Task: estimate the r2SCAN result for a Ga atom (bonded to 5 O; to 4 O without the defect; 2.49 Å from the defect) at interstitial H (charge -1; as H on metal; nearest metals Ga at 1.5 Å, Ga at 2.5 Å, Ga at 2.8 Å, Ga at 3.2 Å and Ga at 3.4 Å) in amorphous Ga2O3 (remark: not checked against measurements; a learned potential made the glass; usually not the lowest form at this charge; without the cell's charged background, about 0.2 eV higher per unit of positive charge; with the core hole its sign may differ).
Answer: Ga 1s binding energy shift without final-state effects, relative to the Ga average in the defect-free film -0.09 eV and initial-state Ga 1s core-level binding energy shift relative to the same atom in the defect-free structure -0.30 eV